Task: estimate the GFN1-xTB (tight binding) result for trigonal Ga3 In1 N3 Sb1 [P3m1] (-0.8% biaxial strain parallel to (0001)).
Answer: energy relative to the unstrained cell 1.069 meV/atom and mean in-plane stress, positive in tension -1.625 GPa

Task: estimate the DFT (LDA) result for hexagonal Re1 S2 Se2 W1 [P6̄m2] (uniaxial [11̄00] strain of -1%) (remark: doubtful: it includes the strain energy of another functional's geometry).
Answer: energy relative to the unstrained cell -6.451 meV/atom

Q: What does PBE+D3(BJ) give for trigonal Cd1 Hg1 S1 Te1 [P3m1] (uniaxial [0001] strain of +1%)?
A: The energy relative to the unstrained cell is 0.539 meV/atom and the uniaxial stress, positive in tension is 0.585 GPa.

Q: What does GFN1-xTB (tight binding) give for Ti5CN4 [Immm] (-2.4% uniaxial strain along [001])?
A: The energy relative to the unstrained cell is 4.826 meV/atom and the uniaxial stress, positive in tension is -7.325 GPa.

Task: estimate the PET-OMAD-S+D3(BJ) (machine-learned potential) result for trigonal Mo1 S3 Se1 W1 [P3m1] (-1.5% biaxial strain parallel to (0001)).
Answer: energy relative to the unstrained cell 7.411 meV/atom and mean in-plane stress, positive in tension -4.743 GPa

Q: What does PET-OMAD-S (machine-learned potential) give for a two-dimensional crystal of Cl1 Sc1 Te1 (ε_xx = +2%, other strain components zero, x ∥ shortest lattice vector)?
A: The energy relative to the unstrained cell is 0.802 meV/atom and the uniaxial stress, positive in tension is 0.281 N/m.

Task: estimate the PET-MAD-S 1.6 (machine-learned potential) result for orthorhombic Na2 O3 Si1 [Cmc2₁] ((010) in-plane biaxial strain of +2.4%, no out-of-plane cell relaxation).
Answer: energy relative to the unstrained cell 6.762 meV/atom and mean in-plane stress, positive in tension 3.369 GPa

Q: What does PET-MAD-S 1.6 (machine-learned potential) give for hexagonal CrSi₂ (chromium silicide) [P6₄22] (uniaxial [0001] strain of +2.4%)?
A: The energy relative to the unstrained cell is 6.360 meV/atom and the uniaxial stress, positive in tension is 7.253 GPa.